Formula; Space group; System; Theory; Remark; Formation enthalpy [eV]
monoclinic Ag₂CsHfRbSe₄; P2; neutral Ag vacancy (V_Ag) (site 1 of 2), 36-atom supercell, elemental reference states; DFT (LDA); doubtful: it includes the strain energy of another functional's geometry; 1.32
hexagonal As₂CuNiSr₂; P6̄m2; neutral antisite Cu on the As sublattice (Cu_As) (next to 3 Ni), 24-atom supercell, elemental reference states; DFT (r2SCAN); doubtful; 3.37